Simulation summary

At the DFT (PBEsol) level, gallium antimonate (GaSbO₄) [C222₁, orthorhombic] (keeping the GaAsO₄ lattice) shows a calculated band gap of 2.05 eV.
At the MS2 level, NaAgIn2Se3Te [P1] (remark: doubtful: it includes the strain energy of another functional's geometry) shows a formation energy of -0.55 eV atom⁻¹.
According to r2SCAN meta-GGA, K5AgO2Te [P4/mmm] has a relative permittivity εr (electronic contribution, averaged over directions) of 3.190 and a mean long-wavelength refractive index of 1.786.
According to PET-MAD-S 1.6+D3(BJ) (machine-learned potential), Mg₅ZnO₆ [Amm2, orthorhombic] has a κl,avg (300 K) of 30.66 W/mK and a mean phonon thermal conductivity κph at room temperature, excluding phonon-isotope scattering of 31.95 W/mK.